At the r²SCAN level, β-Nb2N (P-31m) shows a phonon-limited resistivity at 300 K along the best direction in r2SCAN, with any correction for spin-orbit coupling of 27.25 μΩ cm.
According to Boltzmann equation in r²SCAN, with Hg's mass set to 40, Gd2HgO4 (gadolinium mercury oxide) (C2/m) (temperature: 300, mass of: Hg, mass: 40.0) (remark: without scattering by spins) has a mean lattice thermal conductivity at 300 K by the Boltzmann equation in r2SCAN, with one element's mass changed of 5.81 W/(m K), a lattice thermal conductivity in its best direction at 300 K by the Boltzmann equation in r2SCAN, with one element's mass changed of 6.90 W/(m K), a lattice thermal conductivity in its worst direction at 300 K by the Boltzmann equation in r2SCAN, with one element's mass changed of 4.80 W/(m K), a ratio of the best direction's lattice thermal conductivity to the worst's at 300 K by the Boltzmann equation in r2SCAN, with one element's mass changed of 1.44, a mean lattice thermal conductivity with one isotope of each element at 300 K by the Boltzmann equation in r2SCAN, with one element's mass changed of 5.83 W/(m K) and a lattice thermal conductivity along a at 300 K by the Boltzmann equation in r2SCAN, with one element's mass changed of 5.62 W/(m K).
According to r²SCAN+rVV10, CuGePS (Pca21) (temperature: 300) has a lattice thermal conductivity in its best direction at 300 K by the Boltzmann equation in r2SCAN of 14.92 W/(m K), a mean lattice thermal conductivity with one isotope of each element at 300 K by the Boltzmann equation in r2SCAN of 14.20 W/(m K), a share of the heat-carrying phonons' scattering that is by four-phonon collisions at 300 K by the Boltzmann equation in r2SCAN of 10.0 %, a free path beyond which half of the heat is carried at 300 K by the Boltzmann equation in r2SCAN of 219.8 nm, a lattice thermal conductivity along a at 300 K by the Boltzmann equation in r2SCAN of 13.77 W/(m K) and a lattice thermal conductivity along b at 300 K by the Boltzmann equation in r2SCAN of 13.01 W/(m K).
According to HSE, BiIn3S6 (bismuth indium sulfide) (P21/m) has a calculated least direct gap of 2.77 eV, a density of 4.47 g/cm³ and an energy above competing phases of 24 meV/atom.